Simulation summary

1. reaction Rh(acac)(cod)* → Rh(CH3C(O)CHC(CH2)O)(cod)* + H* on Rh(111) precovered with 2.5 CH3 per nm², 1.57 nm² cell, acac: acetylacetonate, cod: 1,5-cyclooctadiene: r2SCAN+rVV10//rev-vdW-DF2 (remark: the same calculation in rev-vdW-DF2 missed its lab check on clean surfaces' barriers; the layer rearranges into a higher form than its reference, and a lower one may exist; the search may have missed a lower arrangement of the layer; the slab's lower magnetic state isn't used) barrier height from the adsorbed reactant to the transition state 0.44 eV
2. monoclinic P21/c ZrO₂ co-doped with In (12.5%) and Ta (12.5%) on the cation sublattice, unstressed, disorder represented by a single Zr₂₄In₄Ta₄O₆₄ quasirandom cell: DFT-LDA (remark: not checked against measurements) energy above the polar orthorhombic phase (Pca2_1) -28.9 meV per formula unit
3. perovskite CaTiO₃:Zr (3 Zr_Ti per 8 f.u.), single quasirandom configuration, fully relaxed at zero pressure: DFT (PBEsol) (remark: not checked against measurements) energy with respect to 0.625 CaTiO₃ + 0.375 CaZrO₃ in their perovskite phases 69.7 meV per formula unit
4. baddeleyite (zirconia), Ru at an interstitial site, most stable configuration on the diffusion path: HSE06 hybrid DFT (remark: a rival form or path lies close; not checked against measurements) relaxation volume for q = +1, E_F at the VBM 8.6 Å3, relaxation volume of the defect with charge +1, electron chemical potential at the CBM 8.1 Å3
5. cleavage of the Ga–N bond by H₃PO₄ in water for the GaCl₂(H₂O)-NH₂ cluster model of GaN, 3 additional explicit water molecules, 1 M etchant, pathway in which the metal first binds the incoming group: ωB97M-V/C-PCM//B3LYP-D4 (remark: this method missed its lab check; includes the metal's uptake of water; the metal may hold too few waters) relative Gibbs energy of the pre-reactive complex (25 °C, separated reactants as zero) 26.2 kJ mol⁻¹, ΔG of the intermediate vs. separated reactants (bond intact, new ligand other than H2O on the metal, 25 °C) -13.6 kJ mol⁻¹, G_rel(TS2) at 25 °C (Ga–N bond rupture, isolated reactants = 0) 46.1 kJ mol⁻¹, Gibbs energy ΔG of the post-reactive complex relative to the reactants at infinite separation (25 °C) -20.6 kJ mol⁻¹
6. D022 Al3Ti(112) under a thin melt-quenched SiO2 layer, 38×10¹⁴ atoms/cm² in the layer, 2-sample average, 110 Å² lateral cell: LAK + Boltzmann transport (remark: the same calculation in r2SCAN missed its lab check on pure metals; a learned potential made the layer) non-specularity 1 − p of electron scattering (0 if specular) 0.915, excess resistivity × film thickness per surface, thick-film limit, mean over current directions 23.11 μΩ cm nm, surface-scattering contribution to the resistivity–thickness product per surface, thick-film limit, current along [111̄] 27.67 μΩ cm nm, surface-scattering contribution to the resistivity–thickness product per surface, thick-film limit, current along [11̄0] 18.56 μΩ cm nm
7. the reactant complex of the gas-phase ligand exchange IrCp(CO)2 + AlCl3 → IrCl(CO)2 + AlCpCl2, singlet: ωB97X-D3(BJ) r(Ir–C) of the scissile bond 2.22 Å, Ir–C Mayer BO (bond cleaved in the reaction) 1.92, r(Al–Cl) of the scissile bond 2.13 Å, Al–Cl Mayer BO (bond cleaved in the reaction) 1.08, Ir-Cl internuclear distance for the bond formed in going from reactants to products 3.71 Å, iridium-chlorine bond order from Mayer analysis for the bond that the reaction forms 0.02
8. Ru(0001) with no preadsorbed species, band of the C-C stretch of CH bonded to two C and Ru (the 2nd highest in wavenumber of 4 such; one mode per cell) at the reacting site after the step aniline → NHPh* + H* (aniline dissociates at a bond to H), simulation cell of 1.0 nm²: r2SCAN+rVV10 (remark: the product may have lower forms) bond length averaged over the stretching bonds 1.443 Å, Cartesian interatomic force constant along the bond 24.6 eV/Å², weight of the assigned motion in the band 75 %
9. the gas-phase dissociative ionization e⁻ + SnH3Cl → SnH2Cl⁺ + H + 2 e⁻: ωB97M-V//ωB97X-D3(BJ) (remark: not checked against measurements) thermochemical threshold at 0 K 10.96 eV
10. stepped Si(001)-(2×1) with rebonded SB steps, H-terminated except at the reaction site, reaction Si3H8(g) → Si3H7* + H* (dissociative adsorption) at two neighbouring rebonded atoms at a step's foot (bare Si and bare Si), surface supercell of 4.73 nm²: r2SCAN+rVV10 ΔZPE_ads before reaction 0.00 eV, difference in zero-point energy between the product and the separated reactants (product minus reactants) 0.05 eV
11. Pd on Pt's site beside a vacancy of Se in free-standing monolayer 1T-PtSe2: HSE06 hybrid DFT (remark: a hybrid suits the metal reservoir poorly; not checked against measurements) formation energy when neutral (from fcc Pd, fcc Pt and solid Se) 2.39 eV
12. F atom transfer from adsorbed TiF₃ to the Si-terminated C54-TiSi₂(111) surface, leaving TiF₂*: rev-vdW-DF2 (remark: the saddle has no imaginary mode on a rigid slab) Ti-F bond length in the transition state (breaking bond) 2.90 Å, total net Bader charge of the adsorbed species in the TS geometry -0.46 e, ZPE(TS) − ZPE(reactant state) -0.02 eV